DFT results

formula	functional	remark	result
Fm-3m Ag(100) on C2/c Ba2ZnO3(001)	r2SCAN+rVV10 with HSE06 band edges	this method failed a lab check: a barrier's change between two metals on one substrate	n-SBH 1.78 eV; p-SBH 2.69 eV
AlP(110) (F-43m)/ZrGeTe4(010) (Cmc21) junction	r2SCAN+rVV10	-	interfacial work of separation 0.384 J m⁻²; shortest interatomic distance across the interface 2.54 Å; interface dipole 0.361 eV
CaBr2(100) (Pnnm)/RuAl2(101) (Fddd) heterostructure	r2SCAN+rVV10 with HSE06 band edges	-	valence band lineup (CaBr2 measured from RuAl2) -3.16 eV; conduction band lineup (CaBr2 measured from RuAl2) 2.13 eV
Cu2CdSiTe4(110) (I-42m)/MoSe2(0001) (P63/mmc) junction	r2SCAN+rVV10	-	interfacial work of separation 0.233 J m⁻²; shortest interatomic distance across the interface 2.44 Å; interface dipole 0.392 eV